{"compound": "NbRh4Pt4", "space_group": "I4/mmm, tetragonal", "method": "DFT (r2SCAN)", "permittivity at 633 nm (ε1)": -7.3, "permittivity at 633 nm (ε2)": 37}
{"compound": "Sc5Pt6In", "space_group": "Immm", "method": "DFT (r2SCAN)", "permittivity at 633 nm (ε1)": -6.8, "permittivity at 633 nm (ε2)": 7.7}
{"compound": "Zr6ZnBi", "space_group": "Pm-3, cubic", "method": "DFT (r2SCAN)", "permittivity at 633 nm (ε1)": -7.0, "permittivity at 633 nm (ε2)": 22}
{"compound": "YSc2Au4In", "space_group": "R-3m", "method": "DFT (r2SCAN)", "permittivity at 633 nm (ε1)": -7.7, "permittivity at 633 nm (ε2)": 18}
{"compound": "LaFeAl5", "space_group": "P4/mmm", "method": "DFT (r2SCAN)", "permittivity at 633 nm (ε1)": -1.4, "permittivity at 633 nm (ε2)": 28}
{"compound": "Ni3Bi2", "space_group": "P-3m1, trigonal", "method": "r²SCAN+rVV10", "permittivity at 633 nm (ε1)": -3.9, "permittivity at 633 nm (ε2)": 16}
{"compound": "Y8PTe4S3", "space_group": "R-3m, rhombohedral", "method": "r²SCAN+rVV10", "permittivity at 633 nm (ε1)": 3.7, "permittivity at 633 nm (ε2)": 14}
{"compound": "CaY2SnC", "space_group": "P4/mmm", "method": "DFT (r2SCAN)", "permittivity at 633 nm (ε1)": 8.0, "permittivity at 633 nm (ε2)": 14}
{"compound": "Hf2CoZn", "space_group": "P4/mmm, tetragonal", "method": "DFT (r2SCAN)", "permittivity at 633 nm (ε1)": 3.5, "permittivity at 633 nm (ε2)": 23}
{"compound": "Y2MgIr4Ga3", "space_group": "P-4m2", "method": "DFT (r2SCAN)", "permittivity at 633 nm (ε1)": 2.6, "permittivity at 633 nm (ε2)": 23}
{"compound": "Y2Zn3Ge", "space_group": "Pmm2", "method": "DFT (r2SCAN)", "permittivity at 633 nm (ε1)": -2.7, "permittivity at 633 nm (ε2)": 11}
{"compound": "Y2IrCu", "space_group": "P4/mmm, tetragonal", "method": "DFT (r2SCAN)", "permittivity at 633 nm (ε1)": -1.8, "permittivity at 633 nm (ε2)": 12}
{"compound": "SrCoGa5", "space_group": "P4/mmm, tetragonal", "method": "DFT (r2SCAN)", "permittivity at 633 nm (ε1)": -5.0, "permittivity at 633 nm (ε2)": 36}
{"compound": "La2ScRh3Ge4", "space_group": "P-4m2, tetragonal", "method": "DFT (r2SCAN)", "permittivity at 633 nm (ε1)": -2.0, "permittivity at 633 nm (ε2)": 13}
{"compound": "La2Pt3Al4Si2", "space_group": "Cmmm, orthorhombic", "method": "DFT (r2SCAN)", "permittivity at 633 nm (ε1)": -4.4, "permittivity at 633 nm (ε2)": 13}
{"compound": "CuAu2Sn4", "space_group": "C2/m", "method": "DFT (r2SCAN)", "permittivity at 633 nm (ε1)": -26, "permittivity at 633 nm (ε2)": 24}
{"compound": "NiAs-type nickel bismuthide", "space_group": "P63/mmc, hexagonal", "method": "DFT (r2SCAN)", "permittivity at 633 nm (ε1)": -7.2, "permittivity at 633 nm (ε2)": 16}
{"compound": "Ca2Pt3AgZn4", "space_group": "P-4m2, tetragonal", "method": "DFT (r2SCAN)", "permittivity at 633 nm (ε1)": -8.9, "permittivity at 633 nm (ε2)": 16}
{"compound": "Pt2Te4Cl", "space_group": "R-3m, rhombohedral", "method": "r²SCAN+rVV10", "permittivity at 633 nm (ε1)": 7.7, "permittivity at 633 nm (ε2)": 26}
{"compound": "Ru2CrAl", "space_group": "P4/mmm", "method": "DFT (r2SCAN)", "permittivity at 633 nm (ε1)": -0.62, "permittivity at 633 nm (ε2)": 32}
{"compound": "SrNb6Sn6", "space_group": "P6/mmm, hexagonal", "method": "DFT (r2SCAN)", "permittivity at 633 nm (ε1)": 3.5, "permittivity at 633 nm (ε2)": 18}
{"compound": "YAg2", "space_group": "Imma, orthorhombic", "method": "DFT (r2SCAN)", "permittivity at 633 nm (ε1)": -12, "permittivity at 633 nm (ε2)": 9.1}
{"compound": "Ru2I5Br", "space_group": "Amm2", "method": "r²SCAN+rVV10", "permittivity at 633 nm (ε1)": 9.4, "permittivity at 633 nm (ε2)": 5.9}
{"compound": "Ir2Te3", "space_group": "R-3c, rhombohedral", "method": "DFT (r2SCAN)", "permittivity at 633 nm (ε1)": 12, "permittivity at 633 nm (ε2)": 17}